Simulation summary

formula	space group	case	functional	remark	result
ordered GaTe0.75S0.25	P3m1	substitutional As impurity at the Te site (As_Te) (site 3 of 3), x_As = 8.33%	PBE+D3(BJ)	doubtful: the moment doesn't fit the electron count, so bands are partly filled on this k-mesh	calculated highest occupied to lowest unoccupied eigenvalue gap 0.000 eV
ordered Cd0.5Zn0.5Se0.5Te0.5	Pmm2	substitutional Bi impurity at the Se site (Bi_Se), x_Bi = 25%	DFT (LDA)	-	calculated highest occupied to lowest unoccupied eigenvalue gap 0.000 eV
Mg6SeTe5	P3m1	substitutional Bi impurity at the Te site (Bi_Te) (site 2 of 5), x_Bi = 20%	DFT-PBE	-	calculated highest occupied to lowest unoccupied eigenvalue gap 0.000 eV; calculated widest band gap in the vicinity of the Fermi level 0.232 eV
ordered In0.5Ga0.5As	P3m1	neutral As monovacancy (V_As) (site 3 of 6), calculated in a cell of 48 atoms	hybrid DFT (HSE06)	doubtful: the step to a band edge, which was taken from another method's bands, may not hold here	calculated highest occupied to lowest unoccupied eigenvalue gap 0.000 eV
ordered Sn0.75Si0.25	P-4m2	neutral Si-on-Sn antisite defect (Si_Sn) (next to 4 Sn), calculated in a cell of 32 atoms	PBE+D3(BJ)	-	calculated highest occupied to lowest unoccupied eigenvalue gap 0.000 eV
CdZn2O3	P3m1	substitutional N impurity at the O site (N_O) (next to 4 Zn), x_N = 16.7%	DFT-PBE	-	calculated highest occupied to lowest unoccupied eigenvalue gap 0.000 eV
Mg2Si	Fm-3m	Ge substituting for Si, 1 in 8	DFT (LDA)	-	calculated highest occupied to lowest unoccupied eigenvalue gap 0.081 eV
In2CTe	R3m	under -1% of biaxial strain in the (0001) plane (on the ordered crystal's own axes)	PBE+D3	-	calculated highest occupied to lowest unoccupied eigenvalue gap 0.000 eV
GeSi11	P3m1	substitutional Bi impurity at the Ge site (Bi_Ge), 1 of 4 replaced	DFT-PBE	-	calculated highest occupied to lowest unoccupied eigenvalue gap 0.000 eV
Fe2P-type BaI2	-	substitutional Te impurity at the I site (Te_I) (11-fold site), x_Te = 5.56%	PBE0	-	calculated highest occupied to lowest unoccupied eigenvalue gap 2.245 eV; net magnetic moment of the simulation cell (spin only) 1 μB; maximum spin magnetic moment on a single atom 0.431 μB
ordered PbS0.25Se0.5Te0.25	Pmm2	neutral Se monovacancy (V_Se) (site 2 of 2), calculated in a cell of 32 atoms	DFT-PBEsol	-	calculated highest occupied to lowest unoccupied eigenvalue gap 0.000 eV
ordered Ga0.4Al0.6P	Cm	substitutional Zn impurity at the Al site (Zn_Al) (site 1 of 3), x_Zn = 16.7%	DFT (LDA)	-	calculated highest occupied to lowest unoccupied eigenvalue gap 0.000 eV